First-principles data

## single Co adatom on Ru(0001) with Mn in a quarter of its top layer
DFT (PBEsol) results
remark: the added element's arrangement is assumed
distance to the nearest Mn atom (at the easiest hop's saddle): 2.21 Å
height above the clean surface's outermost atom (at the easiest hop's saddle): 1.65 Å
Bader charge (at the easiest hop's saddle): 0.05 e
magnitude of its Hirshfeld spin moment (at the easiest hop's saddle): 1.91 μB

## single W adatom on Cu(100) with Mn in a quarter of its top layer
DFT (PBEsol) results
remark: the adatom is metastable, as it's lower once it enters or rearranges the surface; functionals disagree on its spin; the added element's arrangement is assumed
distance to the nearest Mn atom (at its lowest site): 2.03 Å
height above the clean surface's outermost atom (at its lowest site): 1.39 Å
Bader charge (at its lowest site): 0.23 e
magnitude of its Hirshfeld spin moment (at its lowest site): 0.99 μB